First-principles data

CsKMnF2Cl4 in I-4m2 by HSE06 hybrid DFT → calculated energy band gap 2.09 eV
RbNaMg₂As₂ in P4mm by DFT-LDA → calculated energy band gap 0.77 eV
Ba₃MgAg₂ in P4/mmm by SG4 → calculated energy band gap 0.00 eV
Sc₄BSe₃ in Cmmm by HSE06 hybrid DFT → calculated energy band gap 0.00 eV
Pt₂Au₃ in R3̄m, -1% biaxial strain in the (0001) plane by DFT (PBEsol) → calculated energy band gap 0.00 eV
LiAuP₂ in C2/m by r2SCAN+rVV10 → calculated energy band gap 0.38 eV
K₃O₄F in I4/mmm by r2SCAN meta-GGA → calculated energy band gap 0.00 eV
In₃Ga₂P₂Sb₃ in R3m, +0.5% uniaxial strain along [0001] by DFT (PBEsol) → calculated energy band gap 0.00 eV
Ti₄Ru₃Ag in Pmmm by r2SCAN meta-GGA → calculated energy band gap 0.00 eV
VMnIrPt in Pmmm by r2SCAN-L (remark: doubtful) → calculated energy band gap 0.00 eV
NaLiMgS₂ in P3m1 by DD-RSH-CAM → calculated energy band gap 4.84 eV
Ti₄LiCu in Cmmm by BEEF-vdW → calculated energy band gap 0.00 eV